Simulation summary

HSE06 on r2SCAN geometries run on amorphous In-Zn mixed oxide with a molar In-to-Zn ratio of 1:1, In atom (bonded to 5 O; to 6 O without the defect; 3.88 Å from the defect) at an O vacancy (charge +2; the missing O was bonded to 4 In; nearest metals In at 1.8 Å, In at 2.3 Å, In at 2.7 Å, In at 2.7 Å and In at 3.4 Å) (remark: such values missed their lab check, which had only other elements; a learned potential made the glass; the structure isn't a minimum in HSE06; includes a lasting rearrangement of the glass) finished: ¹¹⁵In quadrupole coupling C_Q (eQV_zz/h) = -126 MHz
r2SCAN meta-GGA run on non-crystalline In–Ga–Zn oxide with [In]:[Ga]:[Zn] = 2:1:2, In atom (bonded to 5 O; to 6 O without the defect; 2.35 Å from the defect) at an O vacancy holding one H (charge +1; as H on metal; the missing O was bonded to 2 In and 2 Zn; nearest metals In at 2.1 Å, In at 2.3 Å, Zn at 2.5 Å, Zn at 3.1 Å and In at 3.7 Å) (remark: such values missed their lab check, which had only other elements; a learned potential made the glass) finished: ¹¹⁵In quadrupole coupling C_Q (eQV_zz/h) = -152 MHz, quadrupole asymmetry parameter η = 0.38
HSE06 on r2SCAN geometries run on underdense amorphous InGaZnO4 of density 5.24 g/cm³, In atom (with a share of the trapped electrons; neighbours O at 2.16, 2.19, 2.29 and 2.33 Å; nearest metal Ga at 2.70 Å; 4.15 Å from the defect) at interstitial H (charge -1; as a hydroxyl; nearest metals In at 2.4 Å, In at 2.5 Å, Zn at 2.6 Å, Zn at 2.8 Å and Ga at 3.1 Å) (remark: such values missed their lab check, which had only other elements; a learned potential made the glass; metals trap two of the electrons, and in HSE06 such forms are almost never as stable as charge +1; includes a lasting rearrangement of the glass) finished: ¹¹⁵In quadrupole coupling C_Q (eQV_zz/h) = -314 MHz, quadrupole asymmetry parameter η = 0.37
r2SCAN meta-GGA run on non-crystalline In–Ga–Zn oxide with [In]:[Ga]:[Zn] = 10:1:1, In atom (bonded to 6 O; 3.61 Å from the defect) at an O vacancy holding one H (charge -1; as H on metal; the missing O was bonded to 4 In; nearest metals In at 2.2 Å, In at 2.2 Å, In at 2.2 Å, In at 2.3 Å and In at 3.6 Å) (remark: such values missed their lab check, which had only other elements; a learned potential made the glass; it may ionize in a larger cell; metals trap two of the electrons, and in HSE06 such forms are almost never as stable as charge +1; the sign means little, as η is near 1) finished: ¹¹⁵In quadrupole coupling C_Q (eQV_zz/h) = 118 MHz, quadrupole asymmetry parameter η = 0.93
LAK on r2SCAN geometries run on amorphous In-Zn mixed oxide with a molar In-to-Zn ratio of 1:3, In atom (bonded to 5 O; 1.98 Å from the defect) at an O vacancy (charge +2; the missing O was bonded to 1 In and 3 Zn; nearest metals Zn at 1.7 Å, In at 2.0 Å, Zn at 2.6 Å, Zn at 3.1 Å and Zn at 3.2 Å) (remark: such values missed their lab check, which had only other elements; a learned potential made the glass; the sign means little, as η is near 1) finished: ¹¹⁵In quadrupole coupling C_Q (eQV_zz/h) = 58 MHz
LAK on r2SCAN geometries run on non-crystalline In–Ga–Zn oxide with [In]:[Ga]:[Zn] = 5:1:3, In atom (bonded to 4 O and 1 H; to 5 O without the defect; 1.96 Å from the defect) at an O vacancy holding one H (charge +1; as H on metal; the missing O was bonded to 3 In and 1 Zn; nearest metals In at 2.0 Å, In at 2.2 Å, Zn at 2.2 Å, In at 2.7 Å and In at 3.5 Å) (remark: such values missed their lab check, which had only other elements; a learned potential made the glass; the sign means little, as η is near 1) finished: ¹¹⁵In quadrupole coupling C_Q (eQV_zz/h) = -197 MHz
HSE06 on r2SCAN geometries run on amorphous In-Ga-Zn oxide (In:Ga:Zn = 4:2:3), In atom (neighbours O at 2.12, 2.12, 2.22, 2.23 and 2.41 Å; H at 1.78 Å; nearest metal Ga at 3.33 Å; 1.78 Å from the defect) at an O vacancy holding two H (charge 0; as two H on metals; the missing O was bonded to 3 In; nearest metals In at 2.0 Å, In at 2.2 Å, In at 2.3 Å, Ga at 3.0 Å and Zn at 3.1 Å) (remark: such values missed their lab check, which had only other elements; a learned potential made the glass) finished: ¹¹⁵In quadrupole coupling C_Q (eQV_zz/h) = 289 MHz, quadrupole asymmetry parameter η = 0.84
r2SCAN meta-GGA run on amorphous In-Zn mixed oxide with a molar In-to-Zn ratio of 2:1, In atom (bonded to 6 O at 2.07 to 2.34 Å), defect-free, quenched sample 1 (remark: such values missed their lab check, which had only other elements; a learned potential made the glass; the sign means little, as η is near 1) finished: ¹¹⁵In quadrupole coupling C_Q (eQV_zz/h) = -240 MHz, quadrupole asymmetry parameter η = 0.90
LAK on r2SCAN geometries run on amorphous In-Ga oxide (In:Ga = 1:1), In atom (bonded to 6 O; 3.61 Å from the defect) at interstitial H (charge -1; as H on metal; nearest metals In at 1.9 Å, In at 2.3 Å, In at 2.7 Å, In at 3.2 Å and Ga at 3.4 Å) (remark: such values missed their lab check, which had only other elements; a learned potential made the glass; usually not the lowest form at this charge) finished: ¹¹⁵In quadrupole coupling C_Q (eQV_zz/h) = 168 MHz
r2SCAN with semicore states run on non-crystalline In–Ga–Zn oxide with [In]:[Ga]:[Zn] = 4:1:1, In atom (bonded to 5 O at 2.05 to 2.30 Å), defect-free, quenched sample 4 (remark: such values missed their lab check, which had only other elements; a learned potential made the glass; the sign means little, as η is near 1) finished: ¹¹⁵In quadrupole coupling C_Q (eQV_zz/h) = 314 MHz
r2SCAN meta-GGA run on amorphous In-Ga-Zn oxide (In:Ga:Zn = 3:1:1), In atom (with a share of the trapped electrons; neighbours O at 2.13, 2.14, 2.18 and 2.22 Å; nearest metal In at 3.24 Å; 1.91 Å from the defect) at an O vacancy (charge 0; the missing O was bonded to 3 In; nearest metals In at 1.9 Å, In at 1.9 Å, In at 2.0 Å, Ga at 3.5 Å and In at 3.8 Å) (remark: such values missed their lab check, which had only other elements; a learned potential made the glass) finished: ¹¹⁵In quadrupole coupling C_Q (eQV_zz/h) = 165 MHz, quadrupole asymmetry parameter η = 0.56
r2SCAN meta-GGA run on non-crystalline In–Ga–Zn oxide with [In]:[Ga]:[Zn] = 2:3:1, In atom (neighbours O at 2.07, 2.08, 2.11, 2.20, 2.27 and 2.35 Å; nearest metal In at 3.03 Å; 3.05 Å from the defect) at interstitial H (charge +1; as a hydroxyl; nearest metals In at 2.7 Å, In at 2.8 Å, In at 2.9 Å, In at 2.9 Å and In at 3.0 Å) (remark: such values missed their lab check, which had only other elements; a learned potential made the glass) finished: ¹¹⁵In quadrupole coupling C_Q (eQV_zz/h) = 191 MHz, quadrupole asymmetry parameter η = 0.37